Relaxed structures from a DFT study of Ag on Mg's site in MgZnO2 (Pmc21)

They can include metastable forms and reference structures, such as a clean host or a free molecule. Learned potentials proposed many of the starting structures, and made any amorphous part.

A periodic cell (1 Ag, 39 Mg, 80 O and 40 Zn atoms, atomic moments summing to 0.9 μB), relaxed in r2SCAN:
160
Lattice="13.0582 0 0 6.5291 5.614 -10.3053 6.5291 11.228 5.1527" pbc="T T T"
Mg 6.529 4.659 -7.706
Mg 9.798 4.654 -7.727
Mg 13.058 4.656 -7.735
Mg 16.32 4.654 -7.727
Zn 8.2 7.481 -7.679
Zn 11.429 7.481 -7.732
Zn 14.684 7.479 -7.731
Zn 17.92 7.48 -7.681
Mg 9.798 10.276 -7.727
Mg 13.057 10.273 -7.724
Mg 16.316 10.275 -7.726
Mg 19.586 10.262 -7.724
O 9.815 6.515 -7.097
O 13.057 6.524 -7.121
O 16.302 6.517 -7.098
O 6.53 6.552 -7.126
O 11.424 9.362 -7.14
O 14.689 9.362 -7.139
O 17.95 9.37 -7.131
O 21.222 9.371 -7.131
O 13.056 12.146 -7.119
O 16.318 12.147 -7.12
O 19.584 12.135 -7.127
O 22.851 12.147 -7.119
Zn 11.426 3.755 -5.163
Zn 14.697 3.755 -5.163
Mg 13.057 6.568 -5.152
Mg 19.587 12.172 -5.152
Zn 4.893 3.751 -5.143
Zn 8.166 3.752 -5.143
Mg 6.528 6.574 -5.144
Mg 9.802 6.567 -5.131
Mg 16.313 6.568 -5.132
Zn 8.158 9.36 -5.14
Zn 11.423 9.357 -5.147
Zn 14.683 9.357 -5.147
Zn 17.948 9.36 -5.14
Mg 13.058 12.188 -5.145
Mg 16.323 12.177 -5.146
Mg 22.85 12.177 -5.146
Zn 17.96 14.948 -5.149
Zn 21.211 14.948 -5.149
Zn 14.691 14.971 -5.142
Zn 24.478 14.971 -5.142
O 8.162 7.474 -4.564
O 11.431 7.476 -4.556
O 14.683 7.476 -4.557
O 17.952 7.474 -4.564
O 11.418 13.078 -4.56
O 14.698 13.078 -4.56
O 17.96 13.072 -4.557
O 21.214 13.072 -4.556
O 19.586 15.915 -4.555
O 6.53 4.703 -4.545
O 9.797 4.697 -4.536
O 13.06 4.696 -4.549
O 16.322 4.699 -4.536
O 9.791 10.304 -4.544
O 13.054 10.311 -4.547
O 16.317 10.305 -4.544
O 19.583 10.305 -4.54
O 13.056 15.807 -4.493
O 16.338 15.908 -4.547
O 22.833 15.908 -4.547
Zn 4.91 1.877 -2.588
Zn 8.152 1.878 -2.587
Zn 11.389 1.891 -2.602
Zn 14.725 1.89 -2.602
Mg 6.528 4.664 -2.571
Mg 9.785 4.671 -2.571
Mg 13.057 4.654 -2.579
Mg 16.33 4.669 -2.57
Zn 8.153 7.494 -2.573
Zn 11.428 7.488 -2.57
Zn 14.679 7.487 -2.571
Zn 17.952 7.494 -2.573
Mg 9.797 10.272 -2.571
Mg 13.058 10.277 -2.576
Mg 16.319 10.272 -2.572
Mg 19.587 10.279 -2.565
Zn 11.435 13.106 -2.573
Zn 14.694 13.107 -2.573
Zn 17.963 13.091 -2.562
Zn 21.223 13.091 -2.561
O 4.899 3.755 -1.986
O 8.159 3.755 -1.987
O 11.416 3.765 -1.987
O 14.698 3.764 -1.987
O 6.525 6.537 -1.971
O 9.788 6.543 -1.973
O 13.054 6.523 -1.966
O 16.32 6.542 -1.973
O 8.161 9.372 -1.984
O 11.43 9.368 -1.984
O 14.686 9.368 -1.984
O 17.954 9.372 -1.984
O 9.804 12.144 -1.977
O 13.063 12.149 -1.973
O 16.322 12.144 -1.977
O 19.592 12.144 -1.952
O 11.42 14.986 -1.972
O 14.698 14.986 -1.972
O 17.959 14.979 -1.995
O 21.217 14.979 -1.995
Mg 3.355 0.911 -0.036
Mg 6.53 0.94 -0.012
Mg 9.704 0.911 -0.035
Zn 4.906 3.745 0.007
Zn 8.16 3.745 0.006
Zn 11.39 3.785 -0.011
Zn 14.726 3.785 -0.011
Mg 6.529 6.577 0.005
Mg 9.785 6.593 0
Mg 13.058 6.56 0.005
Mg 16.331 6.591 0
Zn 8.157 9.368 0.008
Zn 11.433 9.358 0.005
Zn 14.692 9.357 0.005
Zn 17.966 9.366 0.008
Mg 9.806 12.183 -0.008
Mg 13.061 12.184 -0.004
Mg 16.316 12.183 -0.008
Mg 19.59 12.192 0.029
Ag 13.059 1.213 0.124
O 4.935 1.863 0.586
O 8.124 1.863 0.587
O 3.289 4.727 0.606
O 6.532 4.706 0.608
O 9.773 4.729 0.607
O 13.058 4.674 0.604
O 8.157 7.488 0.595
O 11.43 7.473 0.589
O 14.687 7.472 0.589
O 17.959 7.487 0.596
O 9.799 10.31 0.597
O 13.062 10.312 0.604
O 16.323 10.311 0.597
O 19.589 10.315 0.621
O 11.434 13.092 0.582
O 14.688 13.093 0.582
O 17.939 13.102 0.563
O 21.241 13.102 0.563
O 1.903 1.952 0.655
O 11.157 1.951 0.654
Zn 4.898 7.49 2.589
Zn 8.155 7.491 2.587
Zn 11.421 7.476 2.579
Zn 14.688 7.476 2.58
Mg 6.528 10.287 2.607
Mg 9.795 10.263 2.566
Mg 13.058 10.265 2.574
Mg 16.32 10.263 2.566
O 19.586 12.205 3.023
O 8.164 9.374 3.17
O 11.427 9.36 3.164
O 14.689 9.359 3.164
O 17.951 9.373 3.171
O 9.81 12.139 3.155
O 13.06 12.138 3.171
O 16.307 12.139 3.156

The host's own cell (MgZnO2), relaxed in HSE06 with the lattice held:
{"group": "Pmc2_1", "cell": {"a": 3.265, "b": 5.614, "c": 5.153}, "sites": [["Mg", "2a", 0, 0.1701, 0.9996], ["O", "2a", 0, 0.1636, 0.3829], ["O", "2b", 0.5, 0.3318, 0.8855], ["Zn", "2b", 0.5, 0.3329, 0.4995]]}

A periodic cell (1 Ag, 15 Mg, 32 O and 16 Zn atoms, charge +1, net moment 2 μB), relaxed in HSE06 with forces of up to 0.10 eV/Å left:
64
Lattice="-6.5291 5.614 5.1527 -6.5291 5.614 -5.1527 -6.5291 -5.614 5.1527" pbc="T T T"
Mg -9.79 4.666 -2.573
Mg -6.526 4.668 -2.52
O -8.157 3.756 -1.994
O -4.894 3.756 -1.993
O -9.808 6.528 -1.956
Mg -9.695 0.917 -0.029
Mg -6.527 0.947 -0.007
Mg -3.359 0.919 -0.028
Zn -8.157 3.743 -0.002
Zn -4.895 3.744 -0.002
Zn -11.397 3.79 -0.013
Mg -13.055 6.561 0.003
Mg -9.795 6.57 0.009
Zn -11.355 9.332 -0.027
Ag -13.058 1.077 0.089
O -11.219 1.909 0.618
O -8.125 1.872 0.591
O -4.93 1.872 0.591
O -13.055 4.673 0.597
O -9.776 4.704 0.601
O -6.526 4.713 0.595
O -11.429 7.483 0.59
O -13.053 10.251 0.605
Mg -6.526 -0.955 2.579
Mg -9.791 -0.948 2.579
Zn -14.73 1.877 2.621
Zn -11.382 1.875 2.621
Zn -8.147 1.857 2.573
Zn -4.904 1.856 2.573
Mg -6.525 4.613 2.559
Mg -13.055 4.655 2.575
Mg -9.791 4.655 2.566
Zn -14.669 7.487 2.575
Zn -11.441 7.487 2.576
O -13.056 0.943 3.143
O -8.16 -1.867 3.165
O -4.891 -1.867 3.165
O -9.773 0.915 3.195
O -6.526 0.911 3.189
O -8.159 3.75 3.161
O -4.891 3.749 3.16
O -14.689 3.754 3.166
O -11.421 3.753 3.163
O -16.304 6.527 3.163
O -13.055 6.525 3.174
O -9.806 6.526 3.164
Zn -8.185 -1.823 5.139
Mg -13.055 0.962 5.134
Zn -11.441 3.747 5.149
Zn -8.225 3.719 5.126
Mg -9.786 0.956 5.16
Zn -14.668 3.746 5.15
O -14.683 1.861 5.739
O -11.427 1.862 5.736
O -8.152 1.869 5.742
O -8.369 -3.699 5.773
O -9.806 -0.908 5.754
O -16.304 4.684 5.759
O -13.054 4.694 5.761
O -9.805 4.685 5.759
Mg -9.789 -0.959 7.719
Zn -14.76 1.898 7.705
Zn -11.349 1.899 7.702
O -13.054 0.936 8.279

A periodic cell (1 Ag, 15 Mg, 32 O and 16 Zn atoms, net moment 1 μB), relaxed in HSE06:
64
Lattice="-6.5291 5.614 5.1527 -6.5291 5.614 -5.1527 -6.5291 -5.614 5.1527" pbc="T T T"
Mg -9.784 4.658 -2.567
Mg -6.528 4.655 -2.536
O -8.165 3.747 -1.958
O -4.891 3.747 -1.958
O -9.813 6.519 -1.947
Mg -9.706 0.909 -0.021
Mg -6.528 0.937 0.002
Mg -3.351 0.909 -0.021
Zn -8.152 3.734 0.027
Zn -4.905 3.734 0.027
Zn -11.388 3.783 -0.006
Mg -13.057 6.559 0.014
Mg -9.797 6.568 0.018
Zn -11.429 9.352 0.016
Ag -13.057 1.19 0.131
O -11.181 1.931 0.649
O -8.125 1.853 0.605
O -4.932 1.853 0.605
O -13.057 4.666 0.603
O -9.77 4.707 0.62
O -6.528 4.692 0.628
O -11.426 7.459 0.6
O -13.057 10.194 0.676
Mg -9.801 -0.956 2.586
Mg -6.528 -0.963 2.589
Zn -14.723 1.864 2.637
Zn -11.392 1.864 2.637
Zn -8.15 1.862 2.589
Zn -4.906 1.862 2.589
Mg -16.328 4.651 2.583
Mg -13.057 4.651 2.58
Mg -9.787 4.651 2.584
Mg -6.528 4.668 2.614
Zn -14.676 7.49 2.578
Zn -11.438 7.49 2.578
O -8.169 -1.861 3.172
O -4.887 -1.861 3.172
O -13.057 0.935 3.191
O -9.773 0.905 3.206
O -6.528 0.903 3.199
O -8.16 3.746 3.178
O -4.896 3.746 3.178
O -14.69 3.754 3.173
O -11.424 3.754 3.173
O -16.307 6.526 3.171
O -13.057 6.52 3.183
O -9.807 6.526 3.172
Zn -8.198 -1.831 5.146
Mg -13.057 0.95 5.189
Mg -9.788 0.954 5.17
Zn -14.683 3.74 5.16
Zn -11.431 3.74 5.16
Zn -8.157 3.739 5.168
O -14.698 1.865 5.729
O -11.417 1.865 5.729
O -8.405 -3.682 5.802
O -9.816 -0.906 5.772
O -8.159 1.845 5.753
O -16.313 4.676 5.766
O -13.057 4.686 5.768
O -9.802 4.676 5.766
Zn -14.723 1.88 7.719
Zn -11.391 1.88 7.719
O -13.057 0.969 8.214

A periodic cell (1 Ag, 15 Mg, 32 O and 16 Zn atoms, charge -1), relaxed in HSE06:
64
Lattice="-6.5291 5.614 5.1527 -6.5291 5.614 -5.1527 -6.5291 -5.614 5.1527" pbc="T T T"
Mg -9.785 4.666 -2.581
Mg -6.526 4.675 -2.498
O -8.182 3.74 -1.976
O -4.87 3.74 -1.976
O -9.797 6.522 -1.97
Mg -6.526 0.947 -0.009
Mg -9.795 0.958 0.012
Mg -3.257 0.958 0.012
Zn -8.187 3.716 0
Zn -4.865 3.716 0
Zn -11.416 3.77 0.015
Mg -9.788 6.569 -0.017
Zn -11.42 9.346 0.01
O -6.526 4.608 0.548
O -8.142 1.837 0.589
O -4.91 1.837 0.589
O -13.055 4.723 0.592
O -9.764 4.726 0.614
O -11.409 7.444 0.588
O -11.241 1.993 0.704
O -13.055 10.059 0.731
Mg -6.526 4.602 2.52
Mg -6.526 -0.951 2.592
Mg -9.796 -0.947 2.572
Zn -14.654 1.871 2.627
Zn -11.456 1.871 2.627
Zn -8.172 1.856 2.568
Zn -4.88 1.856 2.569
Mg -13.055 4.675 2.56
Mg -9.785 4.666 2.579
Zn -14.686 7.489 2.564
Zn -11.424 7.489 2.564
O -8.164 -1.847 3.17
O -4.888 -1.847 3.17
O -9.784 0.909 3.182
O -6.526 0.926 3.179
O -8.161 3.739 3.164
O -4.891 3.739 3.164
O -14.681 3.793 3.172
O -11.429 3.793 3.172
O -16.317 6.539 3.189
O -13.055 6.543 3.174
O -9.793 6.539 3.189
O -13.055 0.927 3.303
Ag -6.527 -4.691 4.965
Mg -9.793 0.955 5.136
Mg -6.526 0.975 5.149
Zn -14.687 3.776 5.142
Zn -11.424 3.776 5.142
Zn -8.166 -1.844 5.168
Zn -8.161 3.732 5.163
Mg -13.055 0.95 5.35
O -8.172 1.83 5.74
O -14.738 1.913 5.7
O -11.372 1.913 5.7
O -9.818 -0.888 5.767
O -16.325 4.7 5.757
O -13.055 4.705 5.775
O -9.786 4.7 5.757
O -8.341 -3.62 5.857
Mg -9.796 -0.948 7.731
Zn -14.732 1.901 7.7
Zn -11.377 1.901 7.7
O -13.055 0.915 7.795

A periodic cell (1 Ag, 15 Mg, 32 O and 16 Zn atoms, charge +3), relaxed in HSE06 with forces of up to 0.14 eV/Å left:
64
Lattice="-6.5291 5.614 5.1527 -6.5291 5.614 -5.1527 -6.5291 -5.614 5.1527" pbc="T T T"
Mg -9.775 4.648 -2.569
O -8.182 3.72 -1.964
O -4.876 3.72 -1.964
Mg -6.529 4.665 -1.881
O -9.839 6.482 -1.892
Zn -11.152 9.168 -0.16
Mg -9.729 0.877 -0.028
Mg -6.529 0.92 -0.013
Mg -3.329 0.876 -0.028
Zn -8.251 3.641 0.035
Zn -4.807 3.641 0.035
Zn -11.336 3.84 -0.035
Mg -13.058 6.502 0.044
Mg -9.792 6.533 0.062
O -6.529 4.699 0.367
Ag -13.058 1.718 0.582
O -8.141 1.803 0.609
O -4.917 1.803 0.609
O -13.058 4.551 0.647
O -9.759 4.696 0.643
O -11.445 7.458 0.605
O -11.144 1.961 0.717
Mg -6.529 4.493 2.388
Mg -9.811 -0.966 2.583
Mg -6.529 -0.987 2.601
Zn -8.13 1.762 2.576
Zn -4.927 1.762 2.576
Mg -16.316 4.645 2.582
Mg -13.058 4.623 2.635
Mg -9.8 4.645 2.582
Zn -14.658 7.471 2.593
Zn -11.458 7.471 2.593
Zn -14.829 1.891 2.762
Zn -11.287 1.891 2.761
O -13.058 1.001 3.142
O -8.148 3.696 3.109
O -4.909 3.696 3.109
O -8.171 -1.89 3.177
O -4.887 -1.89 3.177
O -6.529 0.858 3.241
O -14.708 3.758 3.233
O -11.408 3.758 3.233
O -16.299 6.504 3.177
O -13.058 6.502 3.169
O -9.817 6.504 3.177
O -9.747 0.868 3.26
Zn -8.435 3.554 4.992
Zn -8.251 -1.774 5.118
Mg -9.795 0.919 5.215
Mg -13.058 1.053 5.178
Zn -14.66 3.761 5.204
Zn -11.456 3.761 5.204
O -9.828 -0.918 5.796
O -8.142 1.845 5.758
O -14.702 1.869 5.766
O -11.414 1.87 5.767
O -16.351 4.656 5.769
O -13.058 4.687 5.794
O -9.765 4.656 5.769
O -8.443 -3.652 5.87
Zn -14.837 1.905 7.716
Zn -11.279 1.905 7.717
O -13.058 0.842 8.192
O -13.06 0.299 9.492

A periodic cell (1 Ag, 15 Mg, 32 O and 16 Zn atoms, charge +2, net moment 3 μB), relaxed in HSE06 with forces of up to 0.11 eV/Å left:
64
Lattice="-6.5291 5.614 5.1527 -6.5291 5.614 -5.1527 -6.5291 -5.614 5.1527" pbc="T T T"
Mg -9.784 4.668 -2.577
Mg -6.526 4.648 -2.488
O -8.165 3.745 -1.995
O -4.887 3.746 -1.995
O -9.79 6.536 -1.969
Ag -13.055 0.947 0.014
Mg -9.722 0.92 -0.023
Mg -3.33 0.919 -0.023
Mg -6.526 0.963 0.007
Zn -8.166 3.74 -0.012
Zn -4.886 3.74 -0.012
Zn -11.422 3.847 -0.028
Mg -13.055 6.582 0.002
Mg -9.791 6.559 0.004
Zn -11.329 9.301 -0.034
O -11.354 1.926 0.631
O -8.157 1.875 0.595
O -4.895 1.874 0.595
O -13.055 4.702 0.604
O -9.79 4.689 0.602
O -6.526 4.696 0.577
O -11.418 7.474 0.595
O -13.055 10.21 0.617
Mg -6.526 4.576 2.529
Mg -9.797 -0.946 2.575
Mg -6.526 -0.944 2.57
Zn -8.152 1.854 2.577
Zn -4.9 1.854 2.577
Mg -13.055 4.675 2.584
Mg -9.789 4.66 2.571
Zn -14.675 7.476 2.583
Zn -11.435 7.477 2.584
Zn -14.703 1.882 2.686
Zn -11.406 1.882 2.686
O -8.158 -1.861 3.165
O -4.894 -1.862 3.165
O -13.055 0.927 3.155
O -9.791 0.921 3.184
O -6.526 0.92 3.186
O -8.16 3.748 3.164
O -4.892 3.748 3.163
O -14.688 3.759 3.163
O -11.422 3.759 3.163
O -16.326 6.532 3.179
O -13.055 6.539 3.189
O -9.784 6.532 3.179
Zn -8.16 -1.767 5.125
Mg -13.055 0.953 5.147
Zn -8.253 3.687 5.119
Zn -14.668 3.766 5.15
Zn -11.443 3.766 5.149
Mg -9.79 0.945 5.157
O -14.684 1.869 5.723
O -11.427 1.869 5.723
O -8.163 1.86 5.747
O -8.227 -3.688 5.784
O -9.791 -0.926 5.754
O -16.317 4.694 5.756
O -13.055 4.705 5.757
O -9.794 4.694 5.756
Mg -9.792 -0.953 7.724
Zn -14.778 1.921 7.674
Zn -11.332 1.921 7.674
O -13.055 0.926 8.249

The host's own cell (MgZnO2), relaxed in DD-RSH-CAM with the lattice held:
{"group": "Pmc2_1", "cell": {"a": 3.265, "b": 5.614, "c": 5.153}, "sites": [["Mg", "2a", 0, 0.1688, 0.9997], ["O", "2a", 0, 0.1637, 0.3821], ["O", "2b", 0.5, 0.3308, 0.8863], ["Zn", "2b", 0.5, 0.3329, 0.4994]]}

A periodic cell (1 Ag, 15 Mg, 32 O and 16 Zn atoms, charge +3), relaxed in DD-RSH-CAM with forces of up to 0.10 eV/Å left:
64
Lattice="-6.5291 5.614 5.1527 -6.5291 5.614 -5.1527 -6.5291 -5.614 5.1527" pbc="T T T"
Mg -9.771 4.651 -2.568
O -8.181 3.725 -1.954
O -4.877 3.725 -1.954
O -9.835 6.482 -1.894
Mg -6.529 4.663 -1.846
Zn -11.129 9.153 -0.167
Mg -9.731 0.874 -0.026
Mg -6.529 0.913 -0.014
Mg -3.326 0.874 -0.026
Zn -8.25 3.64 0.044
Zn -4.808 3.64 0.044
Zn -11.337 3.839 -0.032
Mg -13.058 6.503 0.04
Mg -9.787 6.519 0.055
O -6.529 4.694 0.383
Ag -13.058 1.703 0.574
O -8.142 1.793 0.605
O -4.916 1.794 0.605
O -13.058 4.551 0.644
O -9.762 4.695 0.649
O -11.435 7.444 0.6
O -11.169 1.943 0.704
Mg -6.529 4.504 2.409
Mg -9.816 -0.963 2.585
Mg -6.529 -0.98 2.603
Zn -8.134 1.762 2.572
Zn -4.923 1.762 2.572
Mg -13.058 4.632 2.63
Mg -16.311 4.657 2.582
Mg -9.805 4.657 2.582
Zn -14.659 7.471 2.595
Zn -11.457 7.471 2.595
Zn -14.822 1.894 2.765
Zn -11.294 1.894 2.765
O -8.154 3.702 3.104
O -4.904 3.702 3.104
O -8.173 -1.881 3.175
O -4.884 -1.881 3.175
O -6.529 0.86 3.242
O -13.058 0.994 3.15
O -14.708 3.765 3.228
O -11.408 3.764 3.228
O -16.304 6.509 3.182
O -13.058 6.503 3.173
O -9.812 6.509 3.182
O -9.752 0.868 3.259
Zn -8.458 3.539 4.986
Zn -8.25 -1.775 5.121
Mg -9.8 0.905 5.208
Mg -13.058 1.044 5.183
Zn -14.655 3.766 5.203
Zn -11.461 3.766 5.203
O -9.825 -0.919 5.802
O -8.152 1.83 5.753
O -14.703 1.865 5.753
O -11.413 1.865 5.754
O -16.346 4.657 5.772
O -13.058 4.69 5.803
O -9.77 4.657 5.772
O -8.418 -3.671 5.857
Zn -14.84 1.914 7.704
Zn -11.275 1.914 7.704
O -13.058 0.858 8.194
O -13.06 0.336 9.473

A periodic cell (1 Ag, 15 Mg, 32 O and 16 Zn atoms, charge +3), relaxed in DD-RSH-CAM with forces of up to 0.34 eV/Å left:
64
Lattice="-6.5291 5.614 5.1527 -6.5291 5.614 -5.1527 -6.5291 -5.614 5.1527" pbc="T T T"
Mg -9.76 4.676 -2.558
O -8.185 3.722 -1.96
O -4.873 3.722 -1.96
O -9.836 6.488 -1.876
Mg -6.529 4.655 -1.823
Zn -11.101 9.136 -0.17
Mg -9.73 0.894 -0.004
Mg -6.529 0.91 -0.005
Mg -3.328 0.894 -0.004
Zn -8.28 3.63 0.029
Zn -4.778 3.63 0.029
Zn -11.367 3.803 0.014
Mg -13.058 6.516 0.035
Mg -9.794 6.507 0.058
O -6.529 4.671 0.349
O -8.128 1.795 0.605
O -4.93 1.795 0.605
O -13.058 4.616 0.629
O -11.429 7.446 0.611
Ag -13.058 1.563 0.72
O -9.767 4.694 0.651
O -11.119 1.964 0.76
Mg -6.529 4.388 2.35
Mg -6.529 -0.961 2.632
Mg -9.827 -0.939 2.595
Zn -8.148 1.751 2.567
Zn -4.91 1.751 2.567
Mg -13.058 4.638 2.605
Mg -16.31 4.662 2.578
Mg -9.806 4.661 2.578
Zn -14.647 7.467 2.6
Zn -11.469 7.467 2.6
Zn -14.845 1.925 2.767
Zn -11.271 1.925 2.766
O -13.058 0.991 3.142
O -8.173 3.687 3.102
O -4.885 3.687 3.103
O -8.18 -1.854 3.193
O -4.878 -1.854 3.193
O -6.529 0.885 3.239
O -14.703 3.791 3.241
O -11.412 3.791 3.241
O -16.311 6.514 3.194
O -13.058 6.499 3.186
O -9.804 6.514 3.194
O -9.751 0.874 3.277
Zn -8.486 3.522 4.983
Zn -8.22 -1.811 5.167
Mg -9.793 0.893 5.21
Mg -13.058 1.035 5.189
Zn -14.647 3.785 5.2
Zn -11.469 3.785 5.2
O -9.82 -0.919 5.804
O -8.158 1.832 5.763
O -14.706 1.872 5.751
O -11.41 1.872 5.751
O -16.344 4.665 5.777
O -13.058 4.692 5.83
O -9.771 4.665 5.777
O -8.468 -3.65 5.913
Zn -14.937 2.002 7.666
Zn -11.178 2.002 7.666
O -13.058 0.761 8.054
O -13.059 0.237 9.228

A periodic cell (1 Ag, 15 Mg, 32 O and 16 Zn atoms, charge +2, net moment 3 μB), relaxed in DD-RSH-CAM:
64
Lattice="-6.5291 5.614 5.1527 -6.5291 5.614 -5.1527 -6.5291 -5.614 5.1527" pbc="T T T"
Mg -6.526 4.644 -2.453
O -8.174 3.753 -1.99
O -4.878 3.753 -1.99
O -9.792 6.532 -1.96
Ag -13.055 0.942 0.008
Mg -9.7 0.904 -0.043
Mg -3.353 0.904 -0.042
Mg -6.526 0.961 -0.001
Zn -8.167 3.732 -0.003
Zn -4.885 3.733 -0.003
Zn -11.419 3.879 -0.046
Mg -9.79 6.551 0.005
Zn -11.31 9.286 -0.046
O -11.286 1.948 0.648
O -8.154 1.861 0.591
O -4.898 1.861 0.591
O -13.055 4.705 0.604
O -9.784 4.694 0.604
O -6.526 4.692 0.58
O -11.416 7.46 0.591
O -13.055 10.148 0.657
Mg -6.526 4.574 2.529
Mg -9.795 -0.938 2.572
Mg -6.526 -0.927 2.556
Mg -3.258 -0.938 2.572
Zn -8.154 1.851 2.573
Zn -4.898 1.851 2.573
Mg -13.055 4.684 2.581
Mg -9.793 4.663 2.563
Zn -14.672 7.483 2.58
Zn -11.438 7.483 2.58
Zn -14.703 1.885 2.729
Zn -11.408 1.885 2.729
O -8.153 -1.85 3.153
O -4.899 -1.85 3.153
O -13.055 0.922 3.169
O -9.789 0.918 3.193
O -6.526 0.924 3.19
O -14.685 3.77 3.167
O -11.425 3.77 3.167
O -8.165 3.751 3.156
O -4.887 3.751 3.156
O -16.323 6.531 3.169
O -13.055 6.541 3.186
O -9.787 6.53 3.169
Zn -8.162 -1.735 5.106
Zn -8.272 3.672 5.106
Mg -13.055 0.945 5.165
Mg -9.791 0.937 5.158
Mg -6.526 0.968 5.151
Zn -14.665 3.766 5.156
Zn -11.446 3.766 5.156
O -8.165 1.846 5.744
O -14.687 1.865 5.715
O -11.423 1.865 5.716
O -8.295 -3.666 5.801
O -9.798 -0.92 5.757
O -16.317 4.695 5.757
O -13.055 4.71 5.754
O -9.793 4.695 5.756
Mg -9.788 -0.951 7.716
Zn -14.781 1.926 7.675
Zn -11.329 1.926 7.675
O -13.055 0.917 8.212

A periodic cell (1 Ag, 15 Mg, 32 O and 16 Zn atoms, charge +1, net moment 2 μB), relaxed in DD-RSH-CAM:
64
Lattice="-6.5291 5.614 5.1527 -6.5291 5.614 -5.1527 -6.5291 -5.614 5.1527" pbc="T T T"
Mg -9.788 4.678 -2.575
Mg -6.525 4.677 -2.488
O -8.159 3.762 -1.992
O -4.891 3.762 -1.99
O -9.807 6.529 -1.948
Mg -9.705 0.918 -0.029
Mg -6.527 0.941 -0.008
Mg -3.348 0.923 -0.026
Zn -8.162 3.737 0.005
Zn -4.889 3.737 0.006
Zn -11.393 3.784 -0.012
Mg -9.793 6.558 0.009
Zn -11.327 9.317 -0.039
Ag -13.059 1.103 0.102
O -11.219 1.901 0.616
O -8.126 1.859 0.586
O -4.931 1.86 0.587
O -13.055 4.668 0.596
O -9.775 4.705 0.605
O -6.527 4.709 0.592
O -11.428 7.473 0.587
O -13.05 10.205 0.634
Mg -6.524 4.603 2.55
Mg -9.792 -0.936 2.578
Mg -6.525 -0.945 2.576
Zn -14.736 1.883 2.614
Zn -11.378 1.881 2.619
Zn -8.151 1.853 2.569
Zn -4.901 1.852 2.57
Mg -13.055 4.662 2.568
Mg -9.794 4.662 2.56
Zn -14.666 7.489 2.575
Zn -11.443 7.489 2.576
O -8.161 -1.854 3.161
O -4.889 -1.854 3.161
O -13.056 0.949 3.151
O -9.775 0.917 3.202
O -6.527 0.915 3.189
O -14.687 3.764 3.166
O -11.422 3.762 3.164
O -8.161 3.755 3.155
O -4.888 3.754 3.155
O -16.298 6.525 3.165
O -13.055 6.526 3.174
O -9.81 6.525 3.166
Zn -8.193 -1.829 5.143
Mg -13.055 0.96 5.14
Zn -8.252 3.707 5.114
Mg -9.788 0.948 5.16
Mg -6.526 0.937 5.15
Zn -14.667 3.744 5.152
Zn -11.442 3.746 5.151
O -14.685 1.857 5.74
O -11.425 1.859 5.738
O -8.151 1.863 5.738
O -8.373 -3.7 5.775
O -9.809 -0.903 5.757
O -16.301 4.686 5.76
O -13.055 4.694 5.761
O -9.807 4.688 5.759
Mg -9.786 -0.952 7.712
Zn -14.781 1.915 7.706
Zn -11.328 1.913 7.705
O -13.052 0.934 8.242

A periodic cell (1 Ag, 15 Mg, 32 O and 16 Zn atoms, net moment 1 μB), relaxed in DD-RSH-CAM with forces of up to 0.22 eV/Å left:
64
Lattice="-6.5291 5.614 5.1527 -6.5291 5.614 -5.1527 -6.5291 -5.614 5.1527" pbc="T T T"
Mg -6.528 4.631 -2.553
Mg -9.781 4.671 -2.566
O -8.171 3.748 -1.952
O -4.885 3.747 -1.952
O -9.797 6.527 -1.945
Mg -9.732 0.93 0
Mg -6.528 0.938 0.003
Mg -3.325 0.93 0
Ag -13.057 1.058 0.033
Zn -8.159 3.734 0.034
Zn -4.897 3.734 0.034
Zn -11.393 3.796 0.002
Mg -13.057 6.561 0.024
Mg -9.778 6.558 0.016
Zn -11.414 9.324 0.016
O -8.126 1.848 0.607
O -4.931 1.848 0.607
O -11.212 1.96 0.631
O -13.057 4.683 0.612
O -9.765 4.716 0.628
O -6.528 4.708 0.63
O -11.405 7.431 0.602
O -13.057 10.075 0.683
Mg -9.804 -0.943 2.587
Mg -6.528 -0.94 2.59
Zn -14.721 1.883 2.601
Zn -11.394 1.883 2.601
Zn -8.157 1.86 2.594
Zn -4.899 1.86 2.594
Mg -6.528 4.637 2.597
Mg -16.323 4.662 2.587
Mg -13.057 4.664 2.581
Mg -9.791 4.662 2.587
Zn -14.681 7.486 2.581
Zn -11.433 7.486 2.582
O -13.057 0.923 3.148
O -8.165 -1.844 3.164
O -4.891 -1.844 3.164
O -9.789 0.913 3.207
O -6.528 0.918 3.21
O -14.687 3.766 3.182
O -11.428 3.766 3.182
O -8.164 3.752 3.171
O -4.892 3.752 3.171
O -16.316 6.528 3.188
O -13.057 6.527 3.188
O -9.798 6.528 3.188
Mg -13.057 0.944 5.135
Zn -8.193 -1.819 5.155
Mg -9.807 0.944 5.168
Zn -14.683 3.747 5.169
Zn -11.432 3.748 5.169
Zn -8.172 3.71 5.168
O -14.676 1.858 5.743
O -11.438 1.859 5.743
O -8.374 -3.654 5.785
O -9.821 -0.898 5.781
O -8.18 1.817 5.755
O -16.315 4.684 5.772
O -13.057 4.694 5.775
O -9.8 4.684 5.771
Zn -14.747 1.905 7.722
Zn -11.366 1.905 7.722
O -13.056 0.96 8.277
